Simulation summary

Compound, Space group, Theory, Result
FePd9Au2, P4/mmm, r²SCAN, partial DOS of Fe 3d states at E_F per eV and Fe atom 0.44; partial DOS of Pd 4d states at E_F per eV and Pd atom 0.98; partial DOS of Au 5d states at E_F per eV and Au atom 0.18
La3Sn, I4/mmm, r²SCAN, partial DOS of La 5d states at E_F per eV and La atom 1.06; partial DOS of La 4f states at E_F per eV and La atom 0.13; partial DOS of Sn 5s states at E_F per eV and Sn atom 0.025; partial DOS of Sn 5p states at E_F per eV and Sn atom 0.27